We ran r2SCAN-D4//ωB97X-D3(BJ) on the gas-phase protolysis Co(CH2CHCH2)(CO)3 + H2O2 → Co(OOH)(CO)3 + CH3CHCH2 (remark: the same calculation in ωB97M-V missed its lab check on activation energies) and found that its activation enthalpy at 298 K (from separated reactants, triplet path) is 137.0 kJ/mol. When the gas-phase silylation reaction NbCl5 + Si2Cl6 → Nb(SiCl3)Cl4 + SiCl4 is calculated with PW6B95-D3(BJ)//ωB97X-D3(BJ) (remark: not checked against measurements), the activation enthalpy at 298 K (from separated reactants, singlet path) is 145.1 kJ/mol. When the gas-phase oxidative addition Ir(hfac)(CO)2 + Si2H6 → Ir(SiH3)2(hfac)(CO)2 (hfac: hexafluoroacetylacetonate) is calculated with ωB97M-V//ωB97X-D3(BJ) (remark: this method missed its lab check on activation energies), the activation enthalpy at 298 K (from separated reactants, singlet path) is 69.8 kJ/mol. When the gas-phase reaction Bi(iPr)3 → BiH(iPr)2 + propene is calculated with ωB97M(2)//ωB97M-V (remark: not checked against measurements), the activation enthalpy at 298 K (one step) is 231.0 kJ/mol. We ran PBE0-D3(BJ)//ωB97X-D3(BJ) on the gas-phase proton-transfer reaction Ti(CH3)Cl3 + N2H4 → Ti(NH2NH)Cl3 + CH4 (remark: the same calculation in ωB97M-V missed its lab check on activation energies) and found that its activation enthalpy at 298 K (from separated reactants, singlet path) is 11.3 kJ/mol.